First-principles data

Crystal; Space group; Method; Bulk modulus [GPa]
WNi2; P6/mmm, No. 191; HSE06; 280
BeHg4SSe4; R3m, No. 160; MACE-MPA-0 (machine-learned potential); 47
ScHfAl4; F-43m; HSE06; 109
CaIrRuGe2; I-4m2, No. 119; GGA-PBEsol; 126
InGaAl3Sb5; Imm2, No. 44; GGA-PBEsol; 51
Y2AuZnSi2; P-6m2, No. 187; SevenNet-0 (machine-learned potential); 90
CsAgS; P4/nmm; MACE-MPA-0 (machine-learned potential); 20
BaCaLa2Au; P4/mmm, No. 123; optB88-vdW; 40
MgHg3TeSe3; Cm, No. 8; PET-OMat-S (machine-learned potential); 39
Ba2Zn4AlGaCd2; Amm2, No. 38; PET-MAD-S 1.6 (machine-learned potential); 43
NbTaS3Te; P3m1, No. 156; r2SCAN+D3(BJ); 51
Sr2CuAl; R3m, No. 160; GGA-PBEsol; 21
YHfPtPd; F-43m, No. 216; vdW-DF2; 113
Zr4CN3; Amm2, No. 38; GGA-PBEsol; 228
Co2GeS4; I-42m; r²SCAN; 46
KRb3Li2Bi2; Pm, No. 6; GGA-PBEsol; 13
ZnCd3As4P4; P1, No. 1; GGA-PBEsol; 51
Y3CuAl3Sn2; P-62m; HSE12s; 76
Hg6ZnS2Se5; R3m, No. 160; PET-OMAD-S (machine-learned potential); 53
Mo4Ni3; P6/mmm, No. 191; EAM (force field); 168
ScHgZnAl; F-43m, No. 216; GGA-PBEsol; 87
TaNb4VC3; P3m1, No. 156; PET-OMat-S (machine-learned potential); 214
TaVMoIr; F-43m, No. 216; GGA-PBEsol; 271
BeMg3Te4; I-42m, No. 121; MACE-MPA-0 (machine-learned potential); 46